Simulation summary

We ran PET-OMAD-S (machine-learned potential) on PtSe₂ (platinum diselenide) (P6₃/mmc) (remark: doubtful: it includes the strain energy of another functional's geometry) and found that its enthalpy of formation is 0.0 eV per atom.
We ran HSE06+D3(BJ) on gallium aluminum sulfide (GaAlS₃) (Cmc2₁) and found that its threshold energy for strong absorption (10 per micrometer) is 4.667 eV, its reflectivity at 589 nm is 18.08 %, its real refractive index (589 nm) is 2.480, its Im(ñ) at 589 nm is 0.000, its real refractive index (193 nm) is 3.146 and its Im(ñ) at 193 nm is 1.468.
We ran DFT (LDA) on BrClH₂O₂PbSr (P3m1) (+0.8% uniaxial strain along [11-20]) and found that its average volume per atom is 18 Å^3/atom.
We ran hybrid DFT (HSE06) on KBiF₆ (potassium hexafluorobismuthate) (R3̄) and found that its bulk modulus B_0 is 12 GPa.
When yttrium indium aluminum nitride (Y₂InAlN₄) (C2/m) is calculated with DFT (r2SCAN), the enthalpy of formation is -1.2 eV per atom.
When ordered Si₂.₅Ge₁.₅C (R3m) (+6.75% shear strain between [11-20] and [1-100]) is calculated with SOGGA, the calculated band-gap energy is 0.0 eV.
We ran hybrid DFT (HSE06) on MgCdZn4Te6 (P3m1) and found that its average volume per atom is 31 Å^3/atom.
We ran DFT (r2SCAN) on barium uranium copper oxide (Ba₂UCuO₆) (I4/mmm) and found that its average volume per atom is 15 Å^3/atom.
We ran PET-OMat-S (machine-learned potential) on strontium cobalt aluminum oxide (SrCoAlO₆) (P3̄1c) and found that its average volume per atom is 13 Å^3/atom.
We ran DFT (PBEsol) on lead titanium tin oxide (PbTi₂SnO₆) (Amm2) (-1.5% uniaxial strain along [100], other dimensions held) (remark: doubtful) and found that its hole effective mass (harmonic mean over directions) is 0.496 mₑ.
We ran DFT (r2SCAN) on the Hf-Mn-Pt compound Hf₂MnPt₉ (I4/mmm) (remark: not the ground state) and found that its calculated band-gap energy is 0.0 eV.
When gallium hydride (Ga₅H₉) (I4mm) (at 2 GPa) is calculated with r²SCAN+D3(BJ), the median energy of optical transitions is 5.047 eV.
We ran hybrid DFT (HSE06) on AsO₁₆P₃Sc₂V₂ (Cm) (spins ferromagnetic) and found that its total magnetic moment per atom is 0.2 μB per atom.
We ran optB88-vdW on the Ba-Zn-Sn compound Ba₃Zn₂Sn₄ (C2/m) (+2% biaxial strain in the (001) plane, other dimensions held) and found that its density of states within about 0.2 eV of the Fermi energy is 0.242 states/eV per atom.
When C12H10Cl2HgN2O4 (P-1) is calculated with DFT (LDA) (remark: doubtful), the hole effective mass (harmonic mean over directions) is 1.918 mₑ.
When the Ti-V-Ni compound Ti₂VNi₃ (R3̄m) (-1% uniaxial strain along [1-100]) is calculated with PET-MAD-S 1.6 (machine-learned potential), the strain energy per atom is 1.034 meV per atom and the uniaxial stress σ (positive in tension) is -2.539 GPa.
When barium copper chromium arsenide (BaCuCrAs₂) (I4̄m2) (spins parallel) is calculated with HISS, the density of states within about 0.4 eV of the Fermi energy is 0.258 states/eV per atom, the spin polarization near E_F is 98.05 % and the maximum spin magnetic moment on a single atom is 3.511 μB.
When scandium carbide (Sc₆C) (P3̄1m) is calculated with DFT (r2SCAN), the enthalpy of formation is -0.2 eV per atom.
We ran EAM (force field) on the Zr-Pd-Ag compound ZrPd₅Ag₂ (I4/mmm) (remark: without LO-TO splitting) and found that its highest Γ-point phonon frequency is 215 1/cm.
We ran MACE-MPA-0 (machine-learned potential) on lithium iron bromide (Li₂FeBr₅) (Cm) and found that its elastic Debye temperature θ_D is 144.5 K.
We ran DFT (PBEsol) on Ba₂FeTaO₆ (barium iron tantalate) (P4/mmm) (remark: not the ground state) and found that its enthalpy of formation is -2.7 eV per atom.
When the Co-Ni-Cu compound Co₇Ni₂Cu (P3m1) is calculated with EAM (force field) (remark: without LO-TO splitting), the highest Γ-point phonon frequency is 315 1/cm.
We ran DFT (r2SCAN) on potassium zirconium copper sulfide (K₂ZrCu₂S₄) (C2/m) and found that its average volume per atom is 21 Å^3/atom.
We ran B1WC on C₁₃H₆F₃I₂N (P2₁2₁2₁) (at 2 GPa) and found that its calculated band-gap energy is 3.0 eV.